According to hybrid DFT (HSE06), Ta$_{4}$Si$_{2}$CN (P$\bar{3}$m1, No. 164) has a calculated energy gap of 0.00 eV.
According to DFT (r2SCAN), RhAu3 (Pm-3m) has a ρ$_{calc}$ of 17.37 g/cm3, an average distance from each atom to its closest neighbor of 2.862 Å, a unit cell dimension a of 4.048 Å, a mean separation ⟨d⟩ between gold and its 12 closest neighbors of 2.862 Å and a mean separation ⟨d⟩ between rhodium and its 12 closest neighbors of 2.862 Å.